First-principles data

Q: What does r2SCAN meta-GGA give for substitutional Al on Co sites at the Σ11 (113)[1-10] symmetric tilt grain boundary of fluorite-type CoSi2 (replacing the most tightly squeezed cobalt atom, one solute atom for every 0.94 nm²) (remark: not checked against measurements; the solute relaxes over 1 Å off that site)?
A: The ΔE_seg from a substitutional site in bulk CoSi2 (negative = attractive) is 0.71 eV.

Task: estimate the RPBE//rev-vdW-DF2 result for *Mo(NH)(OH) → *Mo(OH) + *NH on β-Mo2N(001) (Mo/N-terminated) (remark: this method puts whole depositions too far uphill).
Answer: reaction energy E_rxn, non-interacting separate adsorbates 0.66 eV

Q: What does B2GP-PLYP-D3(BJ)//ωB97X-D3(BJ) give for the gas-phase dissociative electron attachment e⁻ + CuCp(OH2) → Cu(OH2)⁻ (as loosely held pieces) + Cp (remark: not checked against measurements)?
A: The reaction threshold energy from thermochemistry at 0 K is 1.75 eV.

Task: estimate the transition-state theory on rev-vdW-DF2//r2SCAN+rVV10 result for MoO2Cl2 adsorbed on a full inhibitor layer of butyl(dimethylamino)dimethylsilane (bound by SiMe2(nBu)(NMe2) + H* → SiC6H15* + C2H7N; 2.1 per nm²), less one molecule per cell, on a-SiO2 slab with 4.1 surface OH per nm² (at a gas pressure of 10 Pa, in a 1.45 nm² simulation cell) (remark: not checked against measurements; one patch of a glass that a learned potential made; the slab has a lower form; with estimated vibrations).
Answer: base-10 logarithm of the equilibrium fractional coverage of the intact adsorbate at 400 °C, without reactions -9.4

Q: What does transition-state theory on rev-vdW-DF2//r2SCAN+rVV10 give for the reaction [C5H4N]* + Ru(PhEt)(Et-chd) → [C5H4N]Ru(PhEt)* + Et-chd (Ru(PhEt)(Et-chd) = (1-ethyl-1,4-cyclohexadiene)(ethylbenzene)ruthenium) at a full inhibitor layer of pyridine (bound by pyridine → C5H4N* + ½ H2; 4.5 per nm²) on bare TiN(100) (1.78 nm² cell, gas at 10 Pa) (remark: not checked against measurements; from a constrained structure, not a true saddle; its electronic state is in doubt; the final products' energy is unknown; with estimated vibrations)?
A: The log10(r_net / s⁻¹) per site at 150 °C, competing reactions neglected is -69.9, the log10(r_net / s⁻¹) per site at 250 °C, competing reactions neglected is -56.8 and the log10(r_net / s⁻¹) per site at 350 °C, competing reactions neglected is -47.9.

Task: estimate the harmonic transition-state theory on rev-vdW-DF2 result for the reaction CH3CH2CH3* → CH3CHCH3* + H* on Co/Si-terminated CoSi(100) (remark: this method missed its lab check on barriers).
Answer: log10 of the forward rate coefficient in s⁻¹ at 200 °C 5.3, log10 of the forward rate coefficient in s⁻¹ at 300 °C 6.4, log10 of the forward rate coefficient in s⁻¹ at 400 °C 7.2, base-10 logarithm of the per-site reverse rate constant in s⁻¹ at 300 °C and unit coverages 9.1 and log₁₀ of the surface reaction probability per collision from the gas phase at 300 °C -4.7

Q: What does PBEsol ΔSCF on r2SCAN+rVV10 geometries give for a surface Ga atom (bonded to 3 O, and to N of the adsorbate; 0.1 Å below the adsorbate-free surface's top heavy atom) beside the adsorbed product of the step SiMe3(NMe2) → SiMe3* + NMe2* on bare β-Ga2O3(010) (coverage 0.73 per nm²) (remark: its lab check passed, but had no case like this; the surface is metastable, as it has a lower form; the product may have lower forms)?
A: The ΔBE(Ga 2p3/2) vs. the substrate peak is -0.20 eV.

Q: What does RPBE-D3//r2SCAN+rVV10 give for CO/H/Si0.5Ge0.5(100)-(2×1) with 1 ML H, i.e. one H per surface dimer atom (coverage 0.82 per nm², reacted: its C on 1 Ge and 1 Si, inserted into a surface bond, and in the surface 1 Ge-Si bond opened) (remark: not checked against measurements; one random arrangement of the alloy; other products may be lower)?
A: The energy of reactive adsorption from the gas phase, negative for exothermic adsorption is -0.14 eV.

Q: What does optB88-vdW//rev-vdW-DF2 give for CCHCHCC(ads) on NiAl(110) with Al/Ni termination (remark: the same calculation in rev-vdW-DF2 missed its lab check)?
A: The formation energy ΔEf with respect to gaseous CH4 and H2 is 7.34 eV.

Task: estimate the vdW-DF2 result for SiMe3(NMe2) adsorbed on θ-TaN(0001), with a full layer of NH in the places of the next N (molecularly adsorbed at 1.12 per nm²) (remark: not checked against measurements; an idealized termination).
Answer: adsorption energy (negative if bound) -0.61 eV

Task: estimate the r2SCAN meta-GGA result for an In atom (neighbours O at 2.12, 2.12, 2.34 and 2.35 Å; H at 2.42 Å; nearest metal Zn at 2.84 Å; 1.94 Å from the defect) with the most spin in its sphere at an O vacancy holding one H (charge 0; as H on metal; the missing O was bonded to 1 In and 3 Zn; nearest metals Zn at 1.7 Å, In at 1.9 Å, Zn at 2.1 Å, Zn at 2.6 Å and Zn at 3.5 Å) in a-In–Ga–Zn–O with cation ratio In:Ga:Zn = 1:1:2 (remark: not checked against measurements; a learned potential made the glass; it may ionize in a larger cell; this method's Ga and In couplings were 30 to 70% too small in two measured radicals; the isotropic part lacks core polarization; this form is never the stable one in HSE06).
Answer: ¹¹⁵In isotropic hyperfine coupling constant 5757 MHz, ¹¹⁵In hyperfine coupling tensor principal component (smallest in magnitude) 5690 MHz, ¹¹⁵In hyperfine interaction along the principal axis of second-strongest coupling 5693 MHz and ¹¹⁵In hyperfine coupling tensor principal component (largest in magnitude) 5889 MHz

Task: estimate the PBE0-D3(BJ)//ωB97X-D3(BJ) result for the reactant complex of the gas-phase oxidative addition CoCp(CO) + NH3 → CoH(NH2)Cp(CO) (2S+1 = 3) (remark: not checked against measurements).
Answer: enthalpy at 298 K with respect to the infinitely separated reactants -52.6 kJ/mol

Q: What does PBEsol ΔSCF on r2SCAN+rVV10 geometries give for a Cl atom (bonded to Mo, and to Hf of the surface; one of 2 alike) of intact adsorbed MoO2Cl2 on bare, unpassivated (-111) surface of the monoclinic polymorph of HfO2 (coverage 0.76 × 10¹⁴ cm⁻²) (remark: not checked against measurements)?
A: The Cl 2p3/2 core-level shift with respect to Mo-bound Cl in gaseous MoO2Cl2 is -2.63 eV.

Q: What does PBEsol + non-self-consistent spin-orbit coupling on rescaled r2SCAN geometries give for a free-standing 0.65 nm diameter [10-10] nanowire of WC (P-6m2) (16-atom W8C8 repeat unit, axial transport at 300 K) (remark: not checked against measurements; functionals differ widely on its moments)?
A: The ballistic electrical conductance for a chemical potential shift of -0.2 eV is 1.76 G₀, the ballistic electrical conductance for a chemical potential shift of -0.1 eV is 0.443 G₀, the ballistic electrical conductance for a chemical potential shift of +0.1 eV is 0.595 G₀ and the ballistic electrical conductance for a chemical potential shift of +0.2 eV is 1.83 G₀.

Q: What does RPBE//rev-vdW-DF2 give for the elementary step *SiI + *H → *HI + *Si on the Ni-terminated (100) surface of δ-phase Ni2Si (b < a < c setting) (remark: not checked against measurements; a bond is so stretched that an adsorbate may be little more than its pieces; the surface itself rearranges)?
A: The reaction energy E_rxn, non-interacting separate adsorbates is 0.70 eV.

Task: estimate the transition-state theory on PBE0-D3(BJ) with Lindemann falloff result for the gas-phase reaction Al(EtCp) → Al(CH3) + cyclo[C(CH2)CHCHCHCH] (remark: the same calculation in ωB97M-V missed its lab check on main-group rates; the saddle lies below the separated products).
Answer: log10 of the rate coefficient in s⁻¹ at 300 °C with N2 as bath gas at 100 Pa -10.0